DFT results

DFT-r2SCAN run on a-InZnO (In:Zn = 1:2), Zn atom (bonded to 5 O; 3.23 Å from the defect) at an O vacancy (charge 0; the missing O was bonded to 2 In and 1 Zn; nearest metals In at 1.6 Å, Zn at 1.6 Å, In at 2.1 Å, Zn at 2.9 Å and Zn at 3.2 Å) (remark: such values missed their lab check; a learned potential made the glass; the sign means little, as η is near 1) finished: ⁶⁷Zn quadrupolar coupling constant C_Q = 14.7 MHz, η (EFG) = 0.90